First-principles data

bismuth triselenide (Bi2Se3) [R-3c], Ti_Bi defect, on 1 of 12 sublattice sites / r2SCAN+rVV10 (remark: doubtful: the run may have ended in a false, metastable or unconverged electronic or spin state) / calculated max. energy gap near EF 0.382 eV / calculated gap between the highest occupied and lowest unoccupied levels 0.000 eV [experimental value: undoped Bi2Se3 (tetradymite, R-3m): band gap = 0.27 eV (298 K)]
Ag2CuIn4 (110) [C2/m], 4.1 Å thick / hybrid DFT (HSE06) / work function 4.0 eV